Calculated properties

Mo(CO)6 adsorbed on a full inhibitor layer of 1,2,4-triazole (bound by triazole + OH* → C2H2N3* + H2O; 2.7 per nm²) on amorphous Al2O3 with 7.2 OH per 100 Å² of surface (1.11 nm² slab cell, gas phase at 10 Pa) was studied in transition-state theory on HSE06-D3(BJ)//r2SCAN+rVV10 (remark: not checked against measurements; one patch of a glass that a learned potential made; the slab has a lower form; with estimated vibrations), where its log10 of the equilibrium fractional coverage by the intact molecule, ignoring reactions (250 °C) equals -5.1. A surface Ga atom (bonded to 4 O, and to O of the adsorbate; 2.7 Å below the adsorbate-free surface's top heavy atom) beside the adsorbed product of the step O-MoO2Cl* + H2O → O-MoO2(OH)* + HCl (earlier: MoO2Cl2 binds at O-H and loses Cl as HCl) on amorphous InGaZnO4 with 6.9 OH per nm² (coverage 0.86 per nm²) was studied in r2SCAN ΔSCF on r2SCAN+rVV10 geometries (remark: its lab check passed, but had no case like this; one small patch, and a learned potential made the glass; the surface is metastable, as it has a lower form; the product may have lower forms), where its core-level Ga 2p3/2 binding-energy shift (relative to the substrate's own line) equals 0.41 eV, its initial-state part of the Ga 2p3/2 shift (relative to the substrate's own line) equals 0.12 eV and its final-state (screening) part of the Ga 2p3/2 shift (relative to the substrate's own line) equals 0.29 eV. the hcp Ru (21-31) twin grain boundary with Ta solute atoms (replacing Ru, 1.07 solute atoms per nm²) was studied in r²SCAN, where its shortest Ta-Ru distance equals 2.53 Å, its Bader charge of the Ta solute equals 1.42 e and its expansion normal to the boundary, relative to the clean one equals 0.04 Å. an uncharged 180° domain wall in an NbOI2-type monolayer of NbOBr2 (at +2% strain along the metal-oxygen chain axis with the other axis held, started within a pair of chains, two walls per 4 cells) was studied in LDA (remark: not checked against measurements; the wall may be at a saddle, and functionals differ widely), where its wall energy (negative if stripes are preferred) equals 0.88 meV/Å, its wall width (from the steepest gradient between rows) equals 3.1 Å and its peak polar displacement between the walls as a share of the uniform layer's equals 1. the elementary step *Al(acac) → *Al + *acac over Co(0001) (acac: acetylacetonate) was studied in rev-vdW-DF2 (remark: the barrier may be far too high, as the path may not begin at the reactant's lowest pose), where its Al-O distance in the transition state (breaking bond) equals 2.78 Å, its magnitude of the transition state's imaginary frequency (rigid slab) equals 67 cm-1, its net Bader charge on the adsorbate in the transition state equals -0.32 e and its zero-point correction to the forward barrier equals -0.09 eV. Within r2SCAN+rVV10, the reaction Mo(NtBu)2(NMe2)2 → Mo(NtBu)(NMe2)2* + NtBu* (Mo(NtBu)2(NMe2)2 = bis(tert-butylimido)bis(dimethylamido)molybdenum) at a full inhibitor layer of (dimethylamino)trimethylsilane (bound by SiMe3(NMe2) → SiC5H14N* + ½ H2; 2.0 per nm²) on bare (110) face of tungsten (A = 1.48 nm² per cell) (remark: not checked against measurements; from a constrained structure, not a true saddle; its electronic state is in doubt; the inhibitors move aside, over an unknown barrier) is found to have a transition-state energy (relative to the separated reactants) of 4.82 eV, an activation barrier (from the adsorbed state) of 5.52 eV and a shift of the transition-state energy by the inhibitor (inhibited less uninhibited surface, each at its best site) of 10.00 eV. a bilayer heterojunction with a HfSe2 top layer and a polar CuInP2Se6 bottom layer (commensurate √3×√3/1×1 stack, 30° relative rotation, matching strain applied to the polar layer, its dipole moment directed away from HfSe2, which faces its copper-free side) was studied in rev-vdW-DF2 (remark: not checked against measurements), where its valence band offset (HfSe2's edge minus the polar layer's) equals 0.290 eV, its valence band edge of HfSe2 relative to the vacuum below the polar layer equals -5.324 eV, its conduction band offset (HfSe2's edge minus the polar layer's) equals -0.137 eV and its conduction band edge of HfSe2 relative to the vacuum below the polar layer equals -4.833 eV. Within PBE0-D3(BJ), the gas-phase reaction AlMe3 + H2S → AlMe2(SH) + CH4 (remark: not checked against measurements; the barrier from the reactants' complex may be much higher) is found to have an activation enthalpy at 298 K (one step, from separated reactants) of -1.0 kJ/mol and an activation entropy at 298 K and 1 bar (one step, from separated reactants) of -153 J/(mol K). Pca21-phase ZrO2 with tin on 3.12% of its cation sites and charge-uncompensated vacancies on 1.56% of its O sites (fully relaxed, single Zr31SnO63 SQS) was studied in PBEsol (remark: not checked against measurements), where its Hill bulk modulus equals 194 GPa and its Hill shear modulus equals 98 GPa. The reaction GeH4(g) → GeH3* + H* (dissociative adsorption; GeH3 goes to the Ge atom and H to the Sn atom) at the two atoms of one dimer (bare Ge and bare Sn) on Ge(001)-(2×1) with all other surface sites capped by H (A = 2.56 nm² per surface cell) was studied in transition-state theory on rev-vdW-DF2//r2SCAN+rVV10 (remark: r2SCAN+rVV10 missed its lab check on barriers), where its log10 of the rate of crossing the barrier in s⁻¹ (from the gas at 1 Torr, per free site, 300 °C) equals -3.2, its log10 of the rate of crossing the barrier in s⁻¹ (from the gas at 1 Torr, per free site, 400 °C) equals -2.2, its log10 of the rate of crossing the barrier in s⁻¹ (from the gas at 1 Torr, per free site, 500 °C) equals -1.5, its log10 of the rate constant of crossing the barrier in s⁻¹ (from the adsorbed state, 300 °C) equals 4.2, its log10 of the rate constant of crossing the barrier in s⁻¹ (from the adsorbed state, 400 °C) equals 5.4 and its log10 of the rate constant of crossing the barrier in s⁻¹ (from the adsorbed state, 500 °C) equals 6.3. Within PBEsol, interstitial N in C54-TiSi2 (lowest-energy structure on the migration pathway) (remark: a rival form or path lies close; not checked against measurements) is found to have a relaxation volume of 7.9 Å³. An ordered monolayer of the thiol C12H10S (R-SH → RS* + ½ H2, R = biphenyl-4-yl) on Cu(100) (clean surface) (grafting density 5.26 molecules/nm², 2 per simulation cell) was studied in rev-vdW-DF2 (remark: this kind of calculation missed its lab check; without the metal adatoms that real thiolates bind; such changes were mostly too negative), where its change in work function on coating equals -1.63 eV. the gas-phase dissociative electron attachment e⁻ + PdCp(NH2) → Pd(NH2)⁻ + Cp was studied in B2GP-PLYP-D3(BJ)//ωB97X-D3(BJ) (remark: not checked against measurements), where its thermochemical threshold energy at 0 K equals 1.18 eV. An O atom (neighbours In at 2.14 Å (which has 6 O), In at 2.20 Å (5 O), In at 2.21 Å (6 O), In at 2.23 Å (6 O); 3.87 Å from the defect) at interstitial H (charge -1; as H on metal; nearest metals In at 1.9 Å, In at 2.0 Å, In at 2.7 Å, In at 2.9 Å and In at 3.4 Å) in non-crystalline In-Zn oxide of metal composition In:Zn = 5:1 was studied in LAK on r2SCAN geometries (remark: such values missed their lab check; a learned potential made the glass; usually not the lowest form at this charge; includes a lasting rearrangement of the glass), where its quadrupole coupling C_Q of ¹⁷O equals -1.63 MHz and its field-gradient asymmetry η equals 0.75. Within optB88-vdW//rev-vdW-DF2, Zn(C2H5)2(a) → Zn(C2H5)(a) + C2H5(a) on fluorine-precovered iridium (111) at 11.6 F nm⁻² (in-plane cell area 1.03 nm²) (remark: the same calculation in rev-vdW-DF2 missed its lab check on clean surfaces' barriers; a reactant or product has no intact minimum; further bonds break past the saddle) is found to have an energy of the transition state relative to the gas-phase reactant of -3.00 eV. Within PBEsol, Ruddlesden-Popper Sr3Ti2O7 with 4 Ca for Sr in 2 formula units (lowest arrangement found, stress-free, space group Cmc21, the ideal Ruddlesden-Popper cell's axes a ≤ b) (remark: the same calculation in r2SCAN+rVV10 missed its lab check; the cell is polar, so this may be a frozen ferroelectric's response) is found to have a soft-mode frequency along a of 119 cm-1, a soft-mode frequency along b of 119 cm-1, a soft-mode frequency along c of 198 cm-1, a soft-mode share of the ionic permittivity along a of 0.25, a soft-mode share of the ionic permittivity along b of 0.25 and a soft-mode share of the ionic permittivity along c of 0.30.